1. Y2CoNiSn (Pm, monoclinic): HSE06 (remark: doubtful: it includes the strain energy of another functional's geometry) energy of mixing from Y2Ni2Sn and Y2Co2Sn in the Cmmm structure 181.3 meV/atom